Computed values

* InScY2N4 (Pmm2): DFT-PBEsol hole effective mass mh* harmonically averaged over directions 0.365 m₀
* Hf2CrB6 (P6/mmm), (10-10) surface, 4.6 Å film: DFT-r2SCAN net magnetization 0.2 μB per atom
* SnNiBaGe2 (Fmm2): DFT-PBEsol electronic density of states near the Fermi level (within about 0.4 eV) 0.402 states/eV per atom
* NiIrSe4 (C2/m), two-dimensional structure, number of layers: 2: rev-vdW-DF2 E_vac − EF 5.5 eV
* Ru2LaSi2N (I4/mmm), (100) surface, film thickness 4.1 Å: SCAN+rVV10 (remark: doubtful: it includes the strain energy of another functional's geometry) specific surface energy 2.1 J m⁻²
* Al3Ga2In3As8 (Cm), point defect V(In)⁰ (site 2 of 3), 48-atom cell, chemical potentials of the pure elements: r2SCAN+D3(BJ)-ATM (remark: doubtful) energy of formation 3.6 eV
* Rh3Mg2Si (Cmmm): r2SCAN+SOC electronic density of states near the Fermi level (within about 0.4 eV) 0.220 states/eV per atom
* GaInPd2Ti2 (P-6m2), point defect Ga(In)⁰, 36-atom cell, chemical potentials of the pure elements: PET-OMat-S (machine-learned potential) energy of formation -0.7 eV
* Ga3Pt4Sr2Sb (P-4m2), point defect Sb(Ga)⁰ (4-fold site), 30-atom supercell: r2SCAN+rVV10 electronic density of states near the Fermi level (within about 0.4 eV) 0.380 states/eV per atom
* copper germanium selenide (Cu2GeSe3) (Cmc21), (100) surface, film thickness 11.7 Å: HISS electron affinity 4.0 eV
* H-type lanthanum pyrosilicate (P-1): DFT (LDA) calculated largest energy gap near the Fermi level 4.798 eV, calculated highest occupied to lowest unoccupied eigenvalue gap 4.798 eV
* Sn3In5Au4 (I-42m): DFT-HSE06 V/N 24 A^3/atom